DFT results

- MgY2HfO6 (space group P21/c): HISS theoretical bandgap energy 7.39 eV
- V2CoNi2Si4 (space group P3m1), (11-20) surface, 5.6 Å film: GGA-PBEsol D(E) averaged from about 0.2 eV below to about 0.2 eV above EF 0.727 states/eV per atom, spin polarisation of the electronic states near the Fermi level 22.91 %, max. atomic spin moment ms 1.722 μB
- AsGeSe, silicon replacing arsenic in a sheet, 1 of 12 replaced: GGA-PBEsol (remark: doubtful) energy of substitution 1.04 eV
- Au3Cu2 (space group R-3m), silver replacing gold (next to 9 Au and 3 Cu), 1 of 21 replaced: r²SCAN a 2.864 Å, unit-cell parameter c 32.53 Å, average bond length at the dopant site (12 nearest neighbors) 2.837 Å, volumetric strain based on volume per atom -0.072 %
- ordered Cd0.2Zn0.8S0.6Te0.4 (space group Imm2), (0 1 0) surface plane, 8.1 Å thick film: r²SCAN CBM depth below vacuum 3.71 eV
- Mg8Ag6Sn (space group R-3): r²SCAN D(E) averaged from about 0.4 eV below to about 0.4 eV above EF 0.328 states/eV per atom
- hexagonal Ni3Sn, (10-10) surface plane, 4.5 Å thick film: r²SCAN mean nearest-neighbour (NN) spacing 2.386 Å, separation of the film's two opposite outermost atomic planes 3.090 Å, separation of the closest pair of atoms 2.323 Å
- ordered In0.75Al0.25N (space group Pmn21), neutral nitrogen vacancy (site 3 of 4), 32-atom supercell: HSE theoretical largest gap near EF 1.354 eV, theoretical E_gap (HOMO-LUMO) 0.000 eV
- GeSe4Sn2 (space group C2/m): GGA-PBEsol average distance from Se to its 4 nearest neighbors 2.798 Å
- Al6IrNi4Pt (space group P1), germanium replacing aluminum (site 4 of 6), 1 of 18 replaced: HSE energy of substitution 1.52 eV
- Fe3Ge (space group Pm-3m), Sn substituting for Fe, 16.7% Sn: mBEEF D(E) averaged from about 0.4 eV below to about 0.4 eV above EF 0.778 states/eV per atom, spin polarisation of the electronic states near the Fermi level -49.72 %, net spin magnetic moment per cell 9.976 μB, max. atomic spin moment ms 2.661 μB
- ClI2InPb (space group Cmcm), two-dimensional crystal, 2 monolayers: HSE ionization potential 5.82 eV
- TiPd2Zn3 (space group P4mm), neutral Ti vacancy, 24-atom cell: HSE12s D(E) averaged from about 0.4 eV below to about 0.4 eV above EF 0.335 states/eV per atom, spin polarisation of the electronic states near the Fermi level 2.41 %, net spin magnetic moment per cell 3.483 μB, max. atomic spin moment ms 0.911 μB
- FeIr3Ru, (001) thin film, thickness ≈ 10 Å, indices referred to the ordered cell, Pt substituted for the outermost Ir: GGA-PBEsol D(E) averaged from about 0.2 eV below to about 0.2 eV above EF 1.197 states/eV per atom, spin polarisation of the electronic states near the Fermi level 9.67 %, max. atomic spin moment ms 2.012 μB
- SrZrO3 (space group C2/c), (001) surface, 5.5 Å film: GGA-PBEsol ionization potential 5.97 eV
- AcCsSSe (space group R3m), (11-20) surface plane, 8.9 Å thick film: GGA-PBEsol surface energy per unit area 0.54 J/m^2